DFT results

CdZrCSe (P3m1, No. 156), +2% [0001] uniaxial strain / DFT (LDA) / volume: 21.5 Å³/atom
C15 CaPd2 (Fd-3m, No. 227), at 6 GPa / SevenNet-l3i5 (machine-learned potential) / wavenumber of the lowest-lying optical phonon at the Brillouin zone centre (negative if imaginary): 63.98 cm-1